Simulation summary

- 4H-silicon carbide, pair made of vanadium substituting for Si and B substituting for C, 4H polytype, charge -1, spin 1/2, on the quasi-cubic site of C and the quasi-cubic site of Si, about Cs symmetry, nucleus: C with 3 Si at 1.85 to 1.87 Å and 1 V at 1.97 Å, 1.97 Å from the atom with the most spin: PBEsol on HSE06 geometries (remark: a mean over unlike nuclei or directions; sensitive to the k-mesh) isotropic ¹³C hyperfine coupling a -14.1 MHz, axial ¹³C hyperfine coupling b (A∥ = a + 2b) -0.74 MHz, net spin on the atom (in its Voronoi cell) 0.003 electrons